Task: estimate the r2SCAN+rVV10 result for FeTe in Cmme, #67.
Answer: heat of formation -0.1 eV atom⁻¹

Task: estimate the DFT (r2SCAN) result for Y3GeN2 in C2/m, #12.
Answer: heat of formation -1.5 eV atom⁻¹

Task: estimate the HSEsol result for Mg8HgCd23Se32 in P-42m, #111.
Answer: heat of formation -0.9 eV atom⁻¹

Task: estimate the r2SCAN+rVV10 result for BiInS in C2/m, #12.
Answer: heat of formation -0.4 eV atom⁻¹

Task: estimate the rev-vdW-DF2 result for GeSiSe3 in C2/m.
Answer: heat of formation -0.3 eV atom⁻¹

Q: What does r2SCANh give for Bi8Cd16TaSb7O48 in R3, #146?
A: The heat of formation is -1.4 eV atom⁻¹.

Q: What does hybrid DFT (HSE06) give for Ge3Si13 in P1, #1?
A: The heat of formation is 0.0 eV atom⁻¹.

Task: estimate the DFT (r2SCAN) result for Zr26MoO54 in Fm-3m, #225.
Answer: heat of formation -3.6 eV atom⁻¹